First-principles data

Mn3Ti2Y (P4/mmm)
functional: r²SCAN
remark: doubtful
magnetic moment per atom: 1.18 μB/atom

V2Hf2CN3 (P4/mmm)
functional: r2SCAN-L
remark: doubtful
magnetic moment per atom: 0.38 μB/atom